DFT results

dissociation of adsorbed CH$_{3}$C(CH$_{2}$)(CH$_{3}$)N into adsorbed CH$_{3}$C(CH$_{2}$)CH$_{3}$ and N on W(110) / harmonic transition-state theory on r2SCAN+rVV10//rev-vdW-DF2 (remark: the same calculation in rev-vdW-DF2 missed its lab check on barriers) / lg(k$_{fwd}$/s⁻¹) at 200 °C: 6.2 / lg(k$_{fwd}$/s⁻¹) at 300 °C: 7.4 / lg(k$_{fwd}$/s⁻¹) at 400 °C: 8.3 / log10 of the reverse rate constant in s⁻¹ at 300 °C, per site at unit coverages: 1.0
the reaction cyclo[C(CHCH)CCHCHCH]* + O* → cyclo[C(CHC)CCHCHCH]* + OH* on Rh(211) / harmonic transition-state theory on RPBE//rev-vdW-DF2 / log10 of the forward rate coefficient in s⁻¹ per surface site at 200 °C, for unit coverages of the reactants: 3.9 / log10 of the forward rate coefficient in s⁻¹ per surface site at 300 °C, for unit coverages of the reactants: 5.5 / log10 of the forward rate coefficient in s⁻¹ per surface site at 400 °C, for unit coverages of the reactants: 6.6 / log10 of the reverse rate constant in s⁻¹ at 300 °C, per site at unit coverages: 3.0
SiCl$_{3}$(a) → SiCl$_{2}$(a) + Cl(a) on the Si-terminated (112) face of the tetragonal polymorph of WSi$_{2}$ / harmonic transition-state theory on optB88-vdW//rev-vdW-DF2 (remark: the same calculation in rev-vdW-DF2 missed its lab check on barriers) / lg(k$_{fwd}$/s⁻¹) at 200 °C: 8.8 / lg(k$_{fwd}$/s⁻¹) at 300 °C: 9.4 / lg(k$_{fwd}$/s⁻¹) at 400 °C: 9.8 / log10 of the reverse rate constant in s⁻¹ at 300 °C, per site at unit coverages: 6.5
dissociation of adsorbed CH$_{3}$C(CH)OH into adsorbed CH$_{3}$C(C)OH and H on Ru(0001) / harmonic transition-state theory on RPBE//rev-vdW-DF2 / lg(k$_{fwd}$/s⁻¹) at 200 °C: 13.0 / lg(k$_{fwd}$/s⁻¹) at 300 °C: 13.1 / lg(k$_{fwd}$/s⁻¹) at 400 °C: 13.1 / log10 of the reverse rate constant in s⁻¹ at 300 °C, per site at unit coverages: 5.9
reaction Al(CH3CH(CH2)CH3)2(CH3CH(CH3)O)* → Al(CH3CH(CH2)CH3)2* + CH3CH(CH3)O* on Al-terminated γ-TiAl(110) / harmonic transition-state theory on r2SCAN+rVV10//rev-vdW-DF2 (remark: the same calculation in rev-vdW-DF2 missed its lab check on barriers; the slab's lower magnetic state isn't used) / lg(k$_{fwd}$/s⁻¹) at 200 °C: 4.1 / lg(k$_{fwd}$/s⁻¹) at 300 °C: 5.7 / lg(k$_{fwd}$/s⁻¹) at 400 °C: 6.8 / log10 of the reverse rate constant in s⁻¹ at 300 °C, per site at unit coverages: 6.7 / log10 of the reactive uptake coefficient per gas-surface collision at T = 300 °C: 0.0
scission of chemisorbed CH$_{2}$C(CH$_{2}$)C(CH)CH into adsorbed CH$_{2}$C(CH$_{2}$)CCH and adsorbed CH on CsCl-type RuSi(110) with Ru/Si termination / harmonic transition-state theory on optB88-vdW//rev-vdW-DF2 (remark: the same calculation in rev-vdW-DF2 missed its lab check on barriers; the surface itself rearranges) / lg(k$_{fwd}$/s⁻¹) at 200 °C: 1.8 / lg(k$_{fwd}$/s⁻¹) at 300 °C: 3.9 / lg(k$_{fwd}$/s⁻¹) at 400 °C: 5.3 / log10 of the reverse rate constant in s⁻¹ at 300 °C, per site at unit coverages: 8.1
the reaction N2H4* + F* → NH2NH* + HF* on Mo(111) / harmonic transition-state theory on RPBE//rev-vdW-DF2 (remark: a lower minimum lies just before the saddle) / log10 of the forward rate coefficient in s⁻¹ per surface site at 200 °C, for unit coverages of the reactants: 5.7 / log10 of the forward rate coefficient in s⁻¹ per surface site at 300 °C, for unit coverages of the reactants: 6.9 / log10 of the forward rate coefficient in s⁻¹ per surface site at 400 °C, for unit coverages of the reactants: 7.7
the reaction Ti(NH2)* → Ti* + NH2* on N/Ti-terminated TiN(100) / harmonic transition-state theory on optB88-vdW//rev-vdW-DF2 (remark: the same calculation in rev-vdW-DF2 missed its lab check on barriers) / lg(k$_{fwd}$/s⁻¹) at 200 °C: -3.8 / lg(k$_{fwd}$/s⁻¹) at 300 °C: -1.0 / lg(k$_{fwd}$/s⁻¹) at 400 °C: 1.0 / log10 of the reverse rate constant in s⁻¹ at 300 °C, per site at unit coverages: 10.5
dissociation of adsorbed H$_{2}$O into adsorbed OH and H on Co(0001) / harmonic transition-state theory on optB88-vdW//rev-vdW-DF2 (remark: the same calculation in rev-vdW-DF2 missed its lab check on barriers) / lg(k$_{fwd}$/s⁻¹) at 200 °C: 4.3 / lg(k$_{fwd}$/s⁻¹) at 300 °C: 5.7 / lg(k$_{fwd}$/s⁻¹) at 400 °C: 6.7 / log10 of the reverse rate constant in s⁻¹ at 300 °C, per site at unit coverages: 0.5 / log10 of the reactive uptake coefficient per gas-surface collision at T = 300 °C: -5.6
reaction HCl* → Cl* + H* on Si-terminated C54-TiSi2(111) precovered with 8.8 Si per nm², 1.36 nm² cell / harmonic transition-state theory on RPBE//rev-vdW-DF2 / lg(k$_{fwd}$/s⁻¹) at 200 °C: 7.5 / lg(k$_{fwd}$/s⁻¹) at 300 °C: 8.2 / lg(k$_{fwd}$/s⁻¹) at 400 °C: 8.8 / log10 of the reverse rate constant in s⁻¹ at 300 °C, per site at unit coverages: 1.5 / log10 of the reactive uptake coefficient per gas-surface collision at T = 300 °C: -6.4
reaction SiI* + H* → HI* + Si* on Si-terminated tetragonal MoSi2(112) precovered with 7.3 Si per nm², 1.24 nm² cell / harmonic transition-state theory on rev-vdW-DF2 (remark: this method missed its lab check on clean surfaces' barriers; the surface itself rearranges; the layer rearranges into a lower form than its reference; an adsorbed state may be short-lived; the search may have missed a lower arrangement of the layer; only an estimate, as no saddle converged) / log10 of the forward rate coefficient in s⁻¹ per surface site at 200 °C, for unit coverages of the reactants: -12.0 / log10 of the forward rate coefficient in s⁻¹ per surface site at 300 °C, for unit coverages of the reactants: -7.8 / log10 of the forward rate coefficient in s⁻¹ per surface site at 400 °C, for unit coverages of the reactants: -4.9
the reaction CH3C(O)CHCHCHCH* → CH2C(O)CHCHCHCH* + H* on Ir(211) / harmonic transition-state theory on optB88-vdW//rev-vdW-DF2 (remark: the same calculation in rev-vdW-DF2 missed its lab check on barriers) / lg(k$_{fwd}$/s⁻¹) at 200 °C: 7.8 / lg(k$_{fwd}$/s⁻¹) at 300 °C: 8.6 / lg(k$_{fwd}$/s⁻¹) at 400 °C: 9.2 / log10 of the reverse rate constant in s⁻¹ at 300 °C, per site at unit coverages: 2.8
reaction AlH3(N(CH3)3)* → AlH3* + N(CH3)3* on Al/Ni-terminated NiAl(110) precovered with 3.2 CH2CHCH2 per nm², 0.94 nm² cell / harmonic transition-state theory on r2SCAN+rVV10//rev-vdW-DF2 (remark: the same calculation in rev-vdW-DF2 missed its lab check on clean surfaces' barriers; only an estimate, as no saddle converged; may be too fast, as any rise to the separated fragments isn't counted) / lg(k$_{fwd}$/s⁻¹) at 200 °C: 7.8 / lg(k$_{fwd}$/s⁻¹) at 300 °C: 8.9 / lg(k$_{fwd}$/s⁻¹) at 400 °C: 9.6 / log10 γ (reaction probability per gas-phase collision with the surface, no blocking by the layer, 300 °C): 0.0
cyclo[C(CH$_{2}$CH$_{3}$)(SiCl$_{2}$)CHCHCHCH](a) → cyclo[C(CH$_{2}$CH$_{3}$)(SiCl)CHCHCHCH](a) + Cl(a) step on a CoSi$_{2}$(111) slab with Si termination / harmonic transition-state theory on r2SCAN+rVV10//rev-vdW-DF2 (remark: the same calculation in rev-vdW-DF2 missed its lab check on barriers) / lg(k$_{fwd}$/s⁻¹) at 200 °C: 8.5 / lg(k$_{fwd}$/s⁻¹) at 300 °C: 9.4 / lg(k$_{fwd}$/s⁻¹) at 400 °C: 10.1 / log10 of the reverse rate constant in s⁻¹ at 300 °C, per site at unit coverages: 9.5
C$_{2}$H$_{2}$(ads) → 2 CH(ads) on Ni(111) / harmonic transition-state theory on optB88-vdW//rev-vdW-DF2 (remark: the same calculation in rev-vdW-DF2 missed its lab check on barriers) / lg(k$_{fwd}$/s⁻¹) at 200 °C: 2.0 / lg(k$_{fwd}$/s⁻¹) at 300 °C: 4.0 / lg(k$_{fwd}$/s⁻¹) at 400 °C: 5.3 / log10 of the reverse rate constant in s⁻¹ at 300 °C, per site at unit coverages: 6.1 / log10 of the reactive uptake coefficient per gas-surface collision at T = 300 °C: 0.0
the reaction Ni(dmap)2* → Ni(CH3N(CH3)CHCH(CH3)O)(dmap)* + H* on Si-terminated NiSi2(111), dmap: 1-dimethylamino-2-propoxide / harmonic transition-state theory on r2SCAN+rVV10//rev-vdW-DF2 (remark: the same calculation in rev-vdW-DF2 missed its lab check on barriers) / lg(k$_{fwd}$/s⁻¹) at 200 °C: -8.0 / lg(k$_{fwd}$/s⁻¹) at 300 °C: -4.3 / lg(k$_{fwd}$/s⁻¹) at 400 °C: -1.7 / log10 of the reverse rate constant in s⁻¹ at 300 °C, per site at unit coverages: -21.1 / log10 of the reactive uptake coefficient per gas-surface collision at T = 300 °C: -8.5
dissociation of adsorbed CNH into adsorbed CN and an adsorbed H atom on Si-terminated IrSi(011) (axes b < a < c) / harmonic transition-state theory on rev-vdW-DF2 (remark: this method missed its lab check on barriers) / lg(k$_{fwd}$/s⁻¹) at 200 °C: 1.7 / lg(k$_{fwd}$/s⁻¹) at 300 °C: 3.7 / lg(k$_{fwd}$/s⁻¹) at 400 °C: 5.1 / log10 of the reverse rate constant in s⁻¹ at 300 °C, per site at unit coverages: 5.1
Al(CH$_{3}$)ClF(ads) → Al(CH$_{3}$)F(ads) + Cl(ads) on Al-terminated Al$_{3}$Ti(110) / harmonic transition-state theory on optB88-vdW//rev-vdW-DF2 (remark: the same calculation in rev-vdW-DF2 missed its lab check on barriers) / lg(k$_{fwd}$/s⁻¹) at 200 °C: 10.2 / lg(k$_{fwd}$/s⁻¹) at 300 °C: 10.7 / lg(k$_{fwd}$/s⁻¹) at 400 °C: 11.0 / log10 of the reverse rate constant in s⁻¹ at 300 °C, per site at unit coverages: 12.5 / log10 of the reactive uptake coefficient per gas-surface collision at T = 300 °C: 0.0
splitting of cyclo[C(CH$_{2}$)CCHCHCH] into cyclo[C(CH)CCHCHCH] and atomic hydrogen on silicon-terminated PtSi(011) (all species adsorbed, axes b < a < c) / harmonic transition-state theory on optB88-vdW//rev-vdW-DF2 (remark: the same calculation in rev-vdW-DF2 missed its lab check on barriers) / lg(k$_{fwd}$/s⁻¹) at 200 °C: 0.3 / lg(k$_{fwd}$/s⁻¹) at 300 °C: 2.6 / lg(k$_{fwd}$/s⁻¹) at 400 °C: 4.2 / log10 of the reverse rate constant in s⁻¹ at 300 °C, per site at unit coverages: 0.4
CNH(ads) → CN(ads) + H(ads) on Si-terminated Mo$_{5}$Si$_{3}$(110) / harmonic transition-state theory on RPBE//rev-vdW-DF2 / lg(k$_{fwd}$/s⁻¹) at 200 °C: 6.8 / lg(k$_{fwd}$/s⁻¹) at 300 °C: 7.9 / lg(k$_{fwd}$/s⁻¹) at 400 °C: 8.7 / log10 of the reverse rate constant in s⁻¹ at 300 °C, per site at unit coverages: 3.0
reaction CH2C* → CH2* + C* on Sc/Si-terminated ScSi(010) (axes c < a < b) / harmonic transition-state theory on RPBE//rev-vdW-DF2 (remark: the program warned about an electronic state) / lg(k$_{fwd}$/s⁻¹) at 200 °C: -5.1 / lg(k$_{fwd}$/s⁻¹) at 300 °C: -1.9 / lg(k$_{fwd}$/s⁻¹) at 400 °C: 0.4 / log10 of the reverse rate constant in s⁻¹ at 300 °C, per site at unit coverages: 7.5
surface reaction SiH$_{2}$Cl$_{2}$(ads) → SiH$_{2}$Cl(ads) + Cl(ads) on Ni/Si-terminated NiSi(111) with 2.6 Si adatoms per nm², 1.16 nm² cell / harmonic transition-state theory on rev-vdW-DF2 (remark: this method missed its lab check on clean surfaces' barriers) / lg(k$_{fwd}$/s⁻¹) at 200 °C: 2.5 / lg(k$_{fwd}$/s⁻¹) at 300 °C: 4.2 / lg(k$_{fwd}$/s⁻¹) at 400 °C: 5.4 / log10 of the reverse rate constant in s⁻¹ at 300 °C, per site at unit coverages: -1.7 / log10 of the reactive uptake coefficient per gas-surface collision at T = 300 °C: -8.3
reaction Al(CH3CH(CH2)CH3)2(CH3O)* → Al(CH3CH(CH2)CH3)(CH3O)* + CH3CH(CH2)CH3* on Al-terminated Al3Ta(110) / harmonic transition-state theory on RPBE//rev-vdW-DF2 (remark: a bond is so stretched that an adsorbate may be little more than its pieces; the path may not begin at the reactant's pose) / lg(k$_{fwd}$/s⁻¹) at 200 °C: 9.8 / lg(k$_{fwd}$/s⁻¹) at 300 °C: 10.2 / lg(k$_{fwd}$/s⁻¹) at 400 °C: 10.4
SiH$_{2}$I$_{2}$(a) → SiHI$_{2}$(a) + H(a) on CoSi(100)-Co/Si / harmonic transition-state theory on r2SCAN+rVV10//rev-vdW-DF2 (remark: the same calculation in rev-vdW-DF2 missed its lab check on barriers; an adsorbate has partly split; it probably has a faster way to split; an earlier saddle may be higher; the slab's lower magnetic state isn't used) / lg(k$_{fwd}$/s⁻¹) at 200 °C: 5.3 / lg(k$_{fwd}$/s⁻¹) at 300 °C: 6.7 / lg(k$_{fwd}$/s⁻¹) at 400 °C: 7.6
splitting of SiCl$_{3}$CH$_{3}$* into co-products CH$_{3}$* and SiCl$_{3}$* on the (111) face of copper / harmonic transition-state theory on r2SCAN+rVV10//rev-vdW-DF2 (remark: the same calculation in rev-vdW-DF2 missed its lab check on barriers; a lower path, on which other bonds change too, may exist; only an estimate, as no saddle converged; further bonds break past the saddle) / lg(k$_{fwd}$/s⁻¹) at 200 °C: 1.4 / lg(k$_{fwd}$/s⁻¹) at 300 °C: 3.6 / lg(k$_{fwd}$/s⁻¹) at 400 °C: 5.1 / log10 of the reverse rate constant in s⁻¹ at 300 °C, per site at unit coverages: 4.9 / log10 of the reactive uptake coefficient per gas-surface collision at T = 300 °C: -8.1
reaction NiI* → Ni* + I* on Ni-terminated δ-Ni2Si(100) (axes b < a < c) / harmonic transition-state theory on rev-vdW-DF2 (remark: this method missed its lab check on barriers; no saddle was found on the path) / lg(k$_{fwd}$/s⁻¹) at 200 °C: 6.2 / lg(k$_{fwd}$/s⁻¹) at 300 °C: 7.5 / lg(k$_{fwd}$/s⁻¹) at 400 °C: 8.5 / log10 of the reverse rate constant in s⁻¹ at 300 °C, per site at unit coverages: 9.6
the reaction Hf(NH3)Cl2* → HfCl2* + NH3* on Hf/N-terminated HfN(100) / harmonic transition-state theory on RPBE//rev-vdW-DF2 (remark: the program warned about an electronic state) / lg(k$_{fwd}$/s⁻¹) at 200 °C: 3.8 / lg(k$_{fwd}$/s⁻¹) at 300 °C: 5.4 / lg(k$_{fwd}$/s⁻¹) at 400 °C: 6.5 / log10 of the reverse rate constant in s⁻¹ at 300 °C, per site at unit coverages: 6.5
the reaction Sc(C2H5)I2* + H* → ScI2* + C2H6* on Al/Sc-terminated Al3Sc(111) / harmonic transition-state theory on r2SCAN+rVV10//rev-vdW-DF2 (remark: the same calculation in rev-vdW-DF2 missed its lab check on barriers; the saddle is only one stage's, and another may be higher; DFT didn't follow the whole path) / log10 of the forward rate coefficient in s⁻¹ per surface site at 200 °C, for unit coverages of the reactants: 4.9 / log10 of the forward rate coefficient in s⁻¹ per surface site at 300 °C, for unit coverages of the reactants: 6.4 / log10 of the forward rate coefficient in s⁻¹ per surface site at 400 °C, for unit coverages of the reactants: 7.5 / log10 of the reverse rate constant in s⁻¹ at 300 °C, per site at unit coverages: 7.5